DFT results

O vacancy near the Al₂O₃/As-terminated In₀.₅Ga₀.₅As(001) interface, 3.0 Å into the amorphous Al2O3 from interface 2, the lower As-terminated (001) face of In0.5Ga0.5As against Al2O3, at a site bonded to 3 Al
functional: DFT-HSE06
remark: one site in one model; shallow levels aren't counted; includes a wider rearrangement of the stack
equilibrium defect charge state across the full band gap of In₀.₅Ga₀.₅As: 0.00 e